HSE06 ΔSCF run on Si3N4/Al0.25Ga0.75N (polar faces), Al atom (bonded to 4 N at 1.85 to 1.95 Å; 4.3 Å from the defect's centre; 1.3 Å into the Al0.25Ga0.75N from the interface at the N face (000-1) of Al0.25Ga0.75N) at interstitial H (charge +1; 5.1 Å into the Al0.25Ga0.75N from the interface at the N face (000-1) of Al0.25Ga0.75N) in a stack (remark: atoms' shifts narrowly missed their lab check; one small model of the interface; the frozen core made Al's shifts 12% off in test molecules) finished: EB(Al 2p, with defect) − EB(Al 2p, same atom without defect) = 0.88 eV
PBEsol on HSE06 geometries run on beta-gallium oxide (C2/m, No. 12), Hf_Ga-Zn_Ga, charge +1, spin 1/2, on the Ga site with 4 O at a mean 1.84 Å and the Ga site with 6 O at a mean 2.00 Å, about C1 symmetry, nucleus: Zn with 4 O at 1.90 to 1.98 Å, part of the defect, 1.98 Å from the atom with the most spin finished: ⁶⁷Zn quadrupolar coupling constant CQ = 19.0 MHz, N↑ − N↓ in the atom's Voronoi cell = 0.013 electrons
HSE06-D3(BJ)//r²SCAN+rVV10 run on bulk solid phase of CuCl (F-43m), etch reaction CuCl(s) + 2 PEt3(g) → CuCl(PEt3)2(g) (remark: only r2SCAN+rVV10 has a lab check's verdict) finished: energy change of the overall reaction per etched atom = -0.81 eV
r²SCAN+rVV10 run on bare Co(0001) slab, Zn atom (bonded to 3 Co of the surface) of the adsorbed product of the step ZnEt* → Zn* + Et* (earlier: ZnEt2 dissociates at its bond to Et), coverage 1.19 per nm² (remark: the product may have lower forms) finished: shortest adsorbate–surface Zn–Co distance = 2.43 angstrom, maximum Zn–Co bond distance to the substrate = 2.44 angstrom, height relative to the topmost heavy atom of the surface before adsorption = 2.0 angstrom
r²SCAN run on an O vacancy near the interface of Al2O3/SiO2 on Si(001), 1.4 Å into the amorphous SiO2 from interface 4, the lower (001) face of Si against SiO2, at a site bonded to 2 Si, Fermi level at the VBM of Si, against O2 molecules (remark: one site in one model; includes a wider rearrangement of the stack; not checked against measurements) finished: E_f (q = +2) = 6.85 eV
GGA-PBEsol run on Mn at the Rh(111)/α-quartz SiO2(0001) coincidence interface with O-terminated SiO2, one solute atom per 0.81 nm², matched at 13:4 surface cells, rotated by 13.9°, SiO2 strained by -1.5% and -1.5% (remark: not checked against measurements; an idealized interface, with no sites tried inside the SiO2) finished: min E_seg vs. substitutional solute in bulk Rh (E_seg < 0: segregation favored) = -1.59 eV
r²SCAN + harmonic transition-state theory run on nickel monoaluminide (Pm-3m, No. 221), interstitial iodine (I_i) diffusion, at rest I takes a site of Al and pushes that atom out, under 1 bar each of HI and H2, as if the solution stayed dilute and no compound formed (remark: not checked against measurements; the lowest interstitial has a host atom off its site, which may take a high barrier to reach; the small cell strains the interstitial, raising its energy; the small cell strains the saddle, raising its energy; one saddle of the network is mostly a move of host atoms, with an assumed prefactor; reaching this path from the most stable site may cost more) finished: log10 P (permeability in atoms/m/s, T = 100 °C) = -128.7, log10 P (permeability in atoms/m/s, T = 400 °C) = -63.7, log10 P (permeability in atoms/m/s, T = 800 °C) = -33.5
r²SCAN+rVV10 run on amorphous InGaZnO4 with 6.9 OH per nm², reaction O-H* + SnBr4 → O-SnBr3* + HBr (first ligand exchange), 1.16 nm² cell (remark: one patch of a glass that a learned potential made) finished: calculated HOMO–LUMO gap of the thin slab before reaction (including surface states) = 1.87 eV
r²SCAN run on AuAl2 (Fm-3m), Ru on Al's site (remark: not checked against measurements) finished: Ru impurity formation energy, referenced to bulk Ru and bulk Al = 2.20 eV
r²SCAN run on cobalt disilicide (Fm-3m, No. 225), (111) cleavage through a layer of interstitial C, fluorite-type structure, 2.05 C per nm² or 1 per 4 primitive cells of the plane, neutral cell, cut between atomic planes 1.53 Å apart, with Si outermost on both sides (remark: not checked against measurements) finished: change in unrelaxed cleavage energy per C atom with respect to the pristine crystal = -0.44 eV, maximum traction under rigid separation = 29.5 GPa, relative change in maximum cleavage stress compared with the pristine crystal = -4.1 %
harmonic transition-state theory on RPBE//rev-vdW-DF2 run on the reaction IrCl(CO)3* → IrCl(CO)2* + CO* on Si-terminated IrSi(011) (axes b < a < c) precovered with 19.1 Ir per nm², 1.57 nm² cell (remark: an adsorbed state may be short-lived; it may split as it lands; may be too fast, as any rise to the separated fragments isn't counted) finished: log10 of the forward rate coefficient in s⁻¹ at 200 °C = 12.3, log10 of the forward rate coefficient in s⁻¹ at 300 °C = 12.3, log10 of the forward rate coefficient in s⁻¹ at 400 °C = 12.4
HSE run on 2H-tungsten diselenide, Vac_W center, net spin 2 μB at charge 0 and 3 μB at charge -1, in a metastable form at charge 0 (remark: the spin is unsure; such values missed their lab check) finished: relaxation energy in charge state 0, from the equilibrium geometry of charge state -1 = 0.10 eV, Huang–Rhys factor in charge state 0, starting from the geometry of charge state -1 = 11, ħΩ (charge 0, 0/-1 configuration coordinate) = 9 meV, relaxation energy in charge state -1, from the equilibrium geometry of charge state 0 = 0.10 eV, Huang–Rhys factor in charge state -1, starting from the geometry of charge state 0 = 11, ħΩ (charge -1, 0/-1 configuration coordinate) = 9 meV
RPBE at r²SCAN's lattice run on zinc-blende CdTe (F-43m), Cl on Te's site next to In on Cd's site, charge 0, C3v symmetry finished: mean Cl–Cd distance over 3 neighbors of the defect Cl atom in a 64-site cell with one k-point = 2.786 angstrom
B3LYP-D4/C-PCM run on aqueous cleavage of the Si-O bond of Si(CH=CH2)(CH3)2-OSiH3 (a cluster model of a silylated oxide or low-k film) by water, 3 further explicit waters, in pure water, direct path with no adduct (remark: this method missed its lab check) finished: Gibbs free energy increase at 25 °C between the two points that define the ωB97M-V barrier = 148.9 kJ mol⁻¹
HSE run on galena (lead sulfide), Ga_Pb center (remark: a charge may not be stable; a further charge may be stable; this method missed its lab check) finished: maximum stable charge state = 1 e, lowest stable net charge = -1 e
harmonic transition-state theory on optB88-vdW//rev-vdW-DF2 run on reaction Ir(C2H4)2(acac)* → Ir(CH3C(O)CC(CH3)O)(C2H4)2* + H* on Ir(211) precovered with 7.7 CO per nm², 1.82 nm² cell, acac: acetylacetonate (remark: the same calculation in rev-vdW-DF2 missed its lab check on clean surfaces' barriers; may be too fast, as any rise to the separated fragments isn't counted) finished: log10 of the forward rate coefficient in s⁻¹ at 200 °C = 3.1, log10 of the forward rate coefficient in s⁻¹ at 300 °C = 4.8, log10 of the forward rate coefficient in s⁻¹ at 400 °C = 6.0, log10 of the reactive sticking coefficient at 300 °C, neglecting site blocking by the layer = -6.0